compound & space group & method & frequency-pressure slope of the highest phonon mode [cm-1/GPa] & −∂ln ν/∂ln V for the topmost phonon mode & minimum of −∂ln ω$_i$/∂ln V over modes with ω$_i$ ≥ 50 cm-1 & B [GPa] \\
\hline
Li-Pr-Sn compound LiPrSn & P6$_3$mc & r2SCAN & 8.8 & 1.12 & 0.5 & 51 \\